Within the filling of voids (a learned potential's choice of filling), CaFeF6 [Cc] (element: Li) is found to have a Li atoms taken up per formula unit of 1.
SrCrTeO6 [P312, No. 149] was studied in the filling of voids (a learned potential's choice of filling), where its Li atoms taken up per formula unit equals 1.
Li2NiMn2TiO8 [C2/m, No. 12] was studied in the filling of voids (a learned potential's choice of filling), where its Li atoms taken up per formula unit equals 2.
cubic perovskite strontium cobaltite (element: Li) was studied in the filling of voids (a learned potential's choice of filling), where its Li atoms taken up per formula unit equals 1.
γ-manganese dioxide [C2/m, No. 12] was studied in the filling of voids (a learned potential's choice of filling), where its Li atoms taken up per formula unit equals 0.33.
CdFeF6 [C2, No. 5] (element: Li) was studied in the filling of voids (a learned potential's choice of filling), where its Li atoms taken up per formula unit equals 1.